Relaxed structures from a DFT study of an Al vacancy near the interface of Si3N4 on the polar faces of Al0.25Ga0.75N

They can include metastable forms and reference structures, such as a clean host or a free molecule. Learned potentials proposed many of the starting structures, and made any amorphous part.

A periodic cell (Al39Ga110H42N292Si100, charge +2, net moment 1 μB), relaxed in HSE06:
583
Lattice="11.0371 11.4701 0 -11.9201 11.4701 0 -0.3003 -0.2072 23.7841" pbc="T T T"
H -4.134 10.307 0.016
H 7.285 10.326 0.014
N -1.707 12.66 0.471
N 9.764 12.679 0.468
N -0.399 18.099 0.528
N 0.074 6.615 0.592
N -2.306 4.406 0.677
N -2.736 15.874 0.668
N -5.814 16.489 0.736
N 0.748 3.528 0.813
N -0.898 9.668 0.846
N -7.168 11.073 0.757
N 4.301 11.063 0.772
N -4.91 13.442 0.796
N 6.547 13.45 0.802
N -8.084 14.181 0.796
N 3.391 14.177 0.831
N 0.317 14.98 0.834
N 5.646 16.497 0.759
N 1.681 20.371 0.837
N -1.353 21.153 0.817
N -3.165 7.373 0.922
N -6.229 8.04 0.906
N 5.243 8.053 0.876
N -3.614 18.842 0.916
N 2.119 8.817 0.971
N -3.99 10.417 1.007
N 7.473 10.425 0.999
N 1.204 11.848 0.99
N -10.283 11.888 0.978
N 2.658 17.274 0.959
Ga 2.578 4.116 1.054
N 3.129 5.795 1.084
Ga -3.148 13.966 1.221
Ga 8.294 13.964 1.23
Al 0.404 1.677 1.331
Ga -1.336 7.856 1.341
Al -2.209 10.967 1.322
Al 9.252 10.967 1.299
Ga -6.2 14.675 1.346
Ga -1.779 19.324 1.323
Ga -0.547 4.882 1.375
Ga -3.657 5.577 1.429
Ga -5.366 11.736 1.4
Ga 6.095 11.74 1.418
Ga -8.547 12.347 1.393
Ga 2.931 12.355 1.439
Al -0.02 13.134 1.353
Ga 5.24 14.661 1.391
Ga -0.958 16.337 1.386
Ga -4.073 17.043 1.443
Al 4.319 17.737 1.446
Ga 1.344 18.516 1.366
Al 0.395 21.651 1.417
Al 4.838 6.286 1.524
Ga 1.801 6.985 1.542
Ga -4.489 8.632 1.538
Ga 6.984 8.629 1.54
Ga -7.578 9.319 1.476
Ga 3.919 9.319 1.514
Al 0.852 10.158 1.47
Ga 2.14 15.56 1.452
N -2.682 2.525 3.249
N -2.237 10.931 3.242
N 9.256 10.962 3.219
N -3.092 13.981 3.237
N 0.388 1.802 3.262
N -0.551 4.872 3.299
N 5.11 6.429 3.299
N -1.377 7.844 3.305
N -0.064 13.212 3.273
N -6.221 14.805 3.317
N -0.924 16.312 3.3
N -1.803 19.319 3.284
N 0.427 21.564 3.328
N -3.672 5.565 3.358
N -6.658 6.336 3.368
N -4.536 8.623 3.446
N 7.003 8.673 3.448
N -7.583 9.32 3.405
N 3.914 9.326 3.439
N 0.886 10.013 3.372
N -5.386 11.68 3.358
N 6.093 11.688 3.368
N -8.416 12.427 3.354
N 3.061 12.423 3.387
N 5.22 14.799 3.352
N 2.143 15.525 3.4
N -4.019 16.996 3.363
N 1.294 18.591 3.364
N 1.792 6.974 3.674
Ga -10.228 11.918 3.916
Ga 1.262 11.905 3.922
Ga -1.797 12.707 3.944
Ga 9.633 12.705 3.94
Ga -4.847 13.474 3.905
Ga 6.543 13.489 3.926
Ga -2.674 15.755 3.946
Al -5.791 16.577 3.94
Al 2.595 17.302 3.915
Ga -1.37 21.116 3.925
Ga -2.355 4.295 3.957
Ga -3.171 7.355 3.985
Al -6.267 8.076 4.011
Al 5.269 8.087 3.986
Ga -0.926 9.652 3.959
Ga -4.013 10.435 3.969
Ga 7.472 10.461 3.966
Ga -7.105 11.097 4.024
Ga 4.358 11.151 4.043
Ga 3.462 14.227 3.99
Ga 0.378 14.986 3.963
Al 5.626 16.532 3.974
Ga -0.47 18.078 3.985
Ga -3.586 18.817 3.956
Al 1.694 20.323 3.993
Ga 0.503 3.503 4.058
Ga -0.126 6.607 4.073
Al 2.205 8.86 4.091
Ga -7.721 14.008 4.068
N 2.406 5.815 4.281
N 2.773 5.926 5.652
N -5.83 16.521 5.832
N 2.552 17.322 5.843
N -1.382 1.243 5.886
N 0.74 3.563 5.918
N -2.243 4.312 5.898
N -3.172 7.375 5.916
N -6.3 8.143 5.887
N 5.185 8.166 5.876
N -9.32 8.864 5.892
N -0.956 9.666 5.902
N -4.067 10.469 5.918
N 7.425 10.477 5.919
N -10.232 11.948 5.879
N 1.247 11.949 5.894
N -1.828 12.707 5.893
N -4.946 13.445 5.878
N 6.543 13.442 5.898
N 3.45 14.23 5.93
N -8.047 14.26 5.892
N 0.331 15.024 5.916
N -2.67 15.775 5.898
N 5.655 16.523 5.857
N -0.477 18.037 5.935
N -3.59 18.841 5.898
N -1.388 21.133 5.874
N -0.106 6.585 5.99
N 2.154 8.902 5.959
N 4.37 11.148 5.992
N -7.122 11.15 5.97
Ga 4.78 6.364 6.401
Ga -2.732 2.505 6.521
Ga 2.531 4.081 6.479
Ga -3.631 5.574 6.511
Ga -6.718 6.33 6.519
Al 1.616 7.194 6.525
Ga -4.527 8.661 6.513
Ga 6.982 8.661 6.495
Al -7.595 9.372 6.526
Al 3.901 9.395 6.545
Ga -10.655 10.144 6.547
Ga 9.207 10.921 6.548
Al -5.377 11.698 6.53
Al 6.105 11.698 6.538
Ga -3.157 13.982 6.512
Ga 5.218 14.739 6.538
Ga -6.231 14.763 6.54
Ga 2.123 15.531 6.524
Al -0.938 16.281 6.523
Ga -4.045 17.044 6.482
Al 1.274 18.569 6.489
Ga -1.812 19.349 6.526
Ga 0.37 1.718 6.58
Al -0.545 4.833 6.569
Ga -1.426 7.914 6.573
Ga 0.81 10.192 6.58
Ga -2.282 10.937 6.555
Ga -8.487 12.429 6.575
Ga 3.008 12.449 6.572
Ga -0.061 13.226 6.562
N 2.598 4.031 8.421
N -0.502 4.798 8.437
N -3.661 5.563 8.439
N 4.783 6.321 8.383
N 1.703 7.108 8.382
N 6.936 8.633 8.436
N -7.565 9.343 8.409
N 3.914 9.344 8.423
N -5.395 11.699 8.427
N 6.091 11.696 8.438
N -3.176 13.981 8.448
N -0.938 16.269 8.416
N -4.109 17.034 8.415
N 1.278 18.576 8.377
N 0.41 1.712 8.525
N -2.727 2.51 8.455
N -6.66 6.326 8.474
N -1.394 7.928 8.5
N -4.546 8.639 8.452
N -10.639 10.202 8.512
N 0.829 10.206 8.54
N -2.281 10.927 8.5
N 9.207 10.924 8.493
N -8.508 12.489 8.513
N 2.973 12.48 8.53
N -0.034 13.181 8.529
N -6.304 14.764 8.472
N 5.184 14.763 8.492
N 2.162 15.487 8.482
N -1.822 19.39 8.466
Ga -2.301 4.315 9.049
Ga -0.063 6.617 9.048
Ga -3.187 7.37 9.038
Al -6.267 8.099 9.036
Al 5.21 8.094 9.005
Ga -2.733 15.792 9.024
Al -5.834 16.523 9.021
Ga -0.488 18.081 9.023
Ga -3.614 18.838 9.009
Ga -1.405 1.241 9.12
Ga 0.833 3.528 9.134
Al -5.385 5.041 9.06
Ga 3.008 5.833 9.08
Ga -9.332 8.863 9.112
Ga 2.146 8.879 9.122
Ga -4.063 10.42 9.094
Ga 7.418 10.414 9.087
Ga -7.173 11.142 9.068
Ga 4.306 11.149 9.075
Ga -1.842 12.719 9.114
Ga -4.947 13.478 9.092
Ga 6.529 13.477 9.101
Al -8.035 14.246 9.089
Al 3.448 14.238 9.109
Ga 0.394 14.996 9.135
Ga 2.571 17.293 9.093
Ga -0.935 9.713 9.217
Al -10.212 11.928 9.172
Al 1.268 11.94 9.182
Ga -1.368 21.169 9.194
N -5.359 5.005 10.949
N -3.147 7.385 10.938
N -6.276 8.092 10.919
N 5.201 8.078 10.894
N -2.736 15.789 10.944
N -5.809 16.482 10.915
N -0.467 18.117 10.944
N -3.585 18.854 10.914
N -2.293 4.317 10.963
N 2.954 5.846 11.019
N -0.029 6.647 10.959
N 7.424 10.412 11.046
N -7.223 11.057 11.001
N 4.259 11.051 11.009
N -8.033 14.249 10.981
N 3.455 14.24 11.005
N 2.515 17.317 11.037
N -1.417 1.3 11.055
N 0.816 3.504 11.116
N -9.307 8.813 11.074
N 2.169 8.811 11.079
N -4.058 10.419 11.051
N -10.242 11.927 11.084
N 1.238 11.93 11.099
N -1.863 12.772 11.052
N -4.896 13.461 11.054
N 6.591 13.455 11.065
N 0.37 14.973 11.128
N -0.932 9.763 11.224
N -1.37 21.229 11.207
Ga -0.52 4.869 11.536
Ga -0.962 16.341 11.524
Al 0.348 1.714 11.647
Al -2.701 2.581 11.588
Ga -3.631 5.623 11.598
Ga -6.706 6.276 11.563
Ga 4.773 6.275 11.555
Ga -1.392 7.908 11.617
Ga -4.506 8.603 11.576
Ga 6.973 8.594 11.557
Al -7.56 9.271 11.607
Al 3.922 9.265 11.597
Ga -5.464 11.647 11.594
Ga 6.018 11.64 11.598
Al -3.144 14.057 11.575
Ga -6.264 14.711 11.617
Ga 5.219 14.702 11.638
Ga -4.071 17.094 11.572
Ga -1.831 19.372 11.601
Al 1.661 7.078 11.679
Ga -8.456 12.446 11.7
Ga 3.028 12.442 11.714
Al -0.099 13.187 11.652
Al 1.219 18.546 11.675
Ga 2.597 4.065 11.784
Ga -2.359 11.038 11.768
Ga 9.123 11.028 11.762
Ga 2.155 15.533 11.786
Ga -10.543 10.118 11.87
Ga 0.936 10.125 11.879
H 0.242 1.522 13.224
H -0.224 12.978 13.228
H -8.232 12.604 13.277
H 3.262 12.593 13.294
N -2.538 2.946 13.39
N 5.002 6.101 13.447
N 6.968 8.273 13.443
N -5.828 11.498 13.424
N 5.652 11.494 13.428
N -2.987 14.416 13.38
N -1.132 16.669 13.448
N -0.684 5.195 13.459
N -3.406 5.765 13.506
N -6.474 6.103 13.457
N 1.387 7.154 13.548
N -1.493 7.809 13.504
N -4.505 8.275 13.458
N 4.051 8.685 13.547
N -3.853 17.236 13.486
N 0.94 18.628 13.544
N -1.94 19.281 13.491
N -7.428 8.688 13.555
N 2.945 4.277 13.656
N -6.352 14.61 13.72
N 5.129 14.609 13.735
N 2.506 15.749 13.659
N -9.909 9.834 13.81
N 1.568 9.831 13.815
N -2.902 11.475 13.806
N 8.578 11.473 13.807
H -0.022 4.53 13.885
Si -2.33 4.564 13.939
H 4.26 9.618 13.938
H -5.38 14.865 13.928
H 6.099 14.864 13.949
Si -2.775 16.036 13.925
H -0.467 16.004 13.871
Si -3.089 7.407 14.015
Si -5.997 7.612 14.045
Si 5.481 7.612 14.038
H -7.224 9.619 13.951
Si -3.536 18.877 14.002
Si -0.219 6.837 14.12
Si -0.666 18.309 14.111
Si -7.372 16.12 14.213
Si 4.105 16.122 14.219
H 0.449 2.65 14.312
Si 2.378 8.346 14.314
H 0.006 14.121 14.301
Si 1.934 19.815 14.313
H -2.164 10.983 14.36
H 9.316 10.981 14.359
Si -4.526 11.193 14.488
Si 6.954 11.193 14.491
Si -6.307 12.826 14.457
Si 5.168 12.824 14.459
Si -3.08 13.199 14.566
Si 8.399 13.196 14.573
N 0.554 3.39 15.015
N 0.111 14.862 15.003
Si 2.174 3.904 15.126
Si -10.581 10.606 15.108
Si 0.896 10.605 15.112
Si 1.73 15.374 15.124
N -4.658 12.86 15.152
N 6.821 12.858 15.154
N -10.392 12.278 15.379
N 1.084 12.277 15.38
N -0.807 10.652 15.531
N -1.246 22.125 15.528
N -2.273 4.317 15.605
N -2.719 15.787 15.591
N 5.681 7.654 15.749
N -3.017 7.85 15.72
N -8.547 14.214 15.704
N 2.927 14.215 15.708
N -3.465 19.321 15.709
N -1.376 1.839 15.769
N -5.794 7.652 15.755
N -4.894 10.176 15.783
N 6.584 10.178 15.787
N -7.259 11.945 15.768
N 4.218 11.946 15.771
N -1.821 13.31 15.765
N -0.387 6.786 15.872
N -7.219 16.305 15.945
N 4.257 16.307 15.95
N -0.834 18.257 15.862
Si -0.861 3.459 16.033
N -8.674 8.047 16.003
N 2.804 8.047 16.004
Si -1.304 14.931 16.019
Si -0.095 0.81 16.133
Si -0.539 12.28 16.135
Si -8.893 12.652 16.141
Si 2.582 12.653 16.143
H -2.438 5.106 16.213
H -2.884 16.574 16.203
N 1.946 5.251 16.256
Si -4.447 8.587 16.289
Si 7.028 8.588 16.287
N 1.501 16.723 16.252
Si -7.11 7.929 16.746
Si 4.368 7.932 16.744
N -10.197 10.023 16.745
N 1.281 10.022 16.748
Si -2.121 19.05 16.742
Si -1.674 7.581 16.752
Si -6.211 10.863 16.771
Si 5.266 10.869 16.776
Si -7.384 14.814 16.84
Si 4.091 14.816 16.843
H -5.506 13.524 16.916
H 5.973 13.529 16.93
Si 0.492 5.75 17.009
Si 0.045 17.22 17.001
Si 3.44 5.394 17.054
Si -0.369 10.199 17.149
Si 2.992 16.864 17.056
Si -0.81 21.668 17.145
Si -8.972 9.161 17.439
Si 2.507 9.164 17.444
N -7.239 9.577 17.375
N 4.239 9.577 17.377
N -0.409 4.215 17.476
N -0.856 15.683 17.463
N -6.229 13.826 17.575
N 5.247 13.833 17.584
H -4.67 6.055 17.712
H -5.113 17.522 17.695
N -1.175 8.911 17.794
N -9.325 12.828 17.789
N 2.149 12.827 17.789
N -1.625 20.384 17.783
N -0.143 0.314 17.858
N -2.074 6.431 17.95
N -0.589 11.783 17.858
N -2.52 17.901 17.939
N 4.049 6.704 17.95
N -4.394 8.765 18.005
N 7.076 8.768 18.003
N -5.063 11.587 18.024
N 6.399 11.592 18.032
N 3.605 18.174 17.951
N 3.501 4.005 18.062
N 3.054 15.478 18.064
H -9.897 12.095 18.18
H 1.589 12.091 18.19
N 0.607 6.741 18.449
N 0.16 18.215 18.436
H -3.151 13.607 18.48
H 8.296 13.62 18.541
Si -3.99 17.463 18.645
Si -3.543 5.995 18.658
Si -4.102 10.356 18.726
Si 7.363 10.36 18.727
Si -9.249 14.203 18.793
Si 2.234 14.2 18.796
Si -1.413 3.891 18.911
Si -1.856 15.359 18.901
N -1.828 2.21 18.983
Si -5.994 12.743 18.995
Si 5.461 12.752 19.01
N -2.27 13.677 18.98
N -3.117 4.432 19.208
Si -0.908 6.512 19.231
N -9.37 8.841 19.177
N 2.111 8.845 19.186
N -3.563 15.897 19.188
Si -1.353 17.981 19.222
Si -1.12 0.68 19.264
Si -1.554 12.153 19.274
N -2.496 10.668 19.358
N 8.973 10.671 19.35
Si -1.361 9.296 19.492
Si -1.816 20.764 19.481
Si -4.971 8.121 19.566
Si 6.502 8.122 19.564
Si 4.277 6.282 19.666
Si 3.829 17.748 19.667
N 1.293 3.031 19.821
Si 1.609 7.268 19.789
N -6.931 11.406 19.796
N 4.543 11.404 19.814
N 0.864 14.499 19.828
Si 1.16 18.731 19.779
N -0.545 4.98 19.948
N -0.988 16.446 19.93
N -8.134 13.773 20.005
N 3.377 13.762 19.979
N -6.494 16.377 20.022
N 4.984 16.378 20.034
N 2.565 5.859 20.133
N -3.969 6.865 20.111
N -6.578 7.924 20.115
N 4.895 7.924 20.12
N 2.121 17.33 20.125
N -4.422 18.328 20.098
N -1.566 7.772 20.181
N 6.64 9.75 20.169
N -4.833 9.751 20.166
N -5.53 13.953 20.213
N 5.959 13.956 20.229
N -2.023 19.242 20.166
Si -4.375 4.057 20.292
Si -4.809 15.52 20.281
N -0.02 9.885 20.449
Si -9.763 10.052 20.413
Si 1.723 10.062 20.426
N -9.781 11.78 20.351
N 1.702 11.787 20.359
N -0.469 21.356 20.432
Si 1.134 4.664 20.459
Si 0.686 16.127 20.465
Si -6.688 9.732 20.637
Si 4.786 9.739 20.65
Si -8.146 12.192 20.631
Si -7.025 14.84 20.592
Si 4.454 14.836 20.611
Si 3.334 12.2 20.655
Si 1.129 1.59 20.886
Si 0.691 13.066 20.902
N -0.49 0.934 20.995
H -0.377 10.7 20.96
N -0.926 12.401 20.995
H -0.826 22.164 20.952
Si -2.776 7.383 21.325
Si -3.227 18.84 21.315
H -0.297 19.685 21.342
N 0.713 7.365 21.427
H 0.166 8.225 21.374
N 0.256 18.83 21.396
N -8.334 9.881 21.505
N 3.144 9.883 21.52
Si -4.21 10.09 21.761
Si 7.262 10.079 21.766
N -4.13 4.334 22.034
N -3.542 11.743 22.017
N 7.933 11.739 22.019
N -4.564 15.783 22.019
N 0.791 4.822 22.195
N -1.913 6.039 22.247
N -3.271 8.745 22.188
N 8.204 8.736 22.177
N -5.941 10.137 22.248
N 0.334 16.292 22.181
N -2.373 17.495 22.209
N 5.534 10.143 22.256
H -4.349 12.3 22.312
H 7.124 12.291 22.321
N -7.843 12.387 22.315
N 3.629 12.404 22.335
N -7.406 15.111 22.258
N 4.066 15.109 22.269
Si -1.672 1.242 22.356
N 1.659 2.285 22.39
N -1.382 3.032 22.374
H -6.023 6.144 22.393
H 5.468 6.138 22.374
Si -2.101 12.718 22.364
N 1.227 13.754 22.398
N -1.807 14.495 22.38
Si -0.145 6.242 22.508
Si -0.607 17.703 22.485
Si -2.527 4.416 22.684
Si -2.955 15.87 22.678
Si 0.331 3.33 22.846
Si -7.42 10.805 22.785
Si 4.051 10.818 22.802
Si -8.478 13.857 22.833
Si -6.139 16.223 22.769
Si 5.314 16.223 22.784
Si 2.981 13.874 22.892
Si -0.07 14.811 22.892
H 4.969 7.935 23.645
H -1.226 9.456 23.608
H 1.442 20.146 23.6
H -1.702 20.92 23.579
H -3.513 7.342 23.697
H -6.496 7.879 23.67
H 1.849 8.512 23.736
H -3.97 18.798 23.69
